DFT results

chalcopyrite TlCuSe2
functional: r2SCAN with spin-orbit coupling
separation of the Weyl points nearest the Fermi level by r2SCAN: 0.00 Å⁻¹